According to PET-OMat-S (machine-learned potential), hexagonal WP (tungsten phosphide) (space group P-6m2, no. 187) (-3% (0001) biaxial strain) has a lowest q = 0 optical phonon frequency ν_opt (minus sign if imaginary) of 375.3 1/cm.

At the rVV10 level, SnCdSeTe (space group R3m) (on the lattice of SnGeSeTe) shows a lowest q = 0 optical phonon frequency ν_opt (minus sign if imaginary) of 48.63 1/cm.

According to DFT (PBEsol), Zr3GeO8 (space group P-43m) has a lowest q = 0 optical phonon frequency ν_opt (minus sign if imaginary) of 150.7 1/cm.

At the DFT (PBE) level, tetragonal Ba2O6PbTi (space group P4/mmm, no. 123) shows a lowest q = 0 optical phonon frequency ν_opt (minus sign if imaginary) of -318.5 1/cm.